α-cristobalite SiO2(101) with 4.9 single silanols per nm², reaction O-WF5* + H2O → O-WF4(OH)* + HF (co-reactant's ligand exchange; following O-H* + WF6 → O-WF5* + HF; the grafted W is bonded to one O of the surface), 1.63 nm² cell / rev-vdW-DF2//r2SCAN+rVV10 (remark: r2SCAN+rVV10 missed its lab check on barriers) / activation barrier from the adsorbed state: 0.87 eV / ΔE_TS with reactants at infinite separation as reference: 0.18 eV / reverse activation barrier measured from the adsorbed final state: 0.00 eV / overall energy barrier including desorption (largest rise from any state to a later one): 0.87 eV
dimer-reconstructed Si(100)-(2×1) surface with each dimer atom capped by one F, etch step F2(g) → F (on a further Si) + F (on its neighbour Ge and a further Si), with the surface's Ge-Si parted (the first reaction of F2 near the Si-Ge dimer bond of (*Ge)2(*GeF)SiF; Ge in place of three of the site's Si neighbours), 1.18 nm² supercell / HSE06-D3(BJ)//r2SCAN+rVV10 (remark: r2SCAN+rVV10 missed its lab check on barriers; another bond may react more easily) / intrinsic activation energy (relative to the adsorbed reactant): 0.11 eV / saddle-point energy relative to the separated reactants: 0.12 eV / energy barrier for the back reaction: 5.65 eV / overall energy barrier (largest energy rise from any state to any later state): 0.12 eV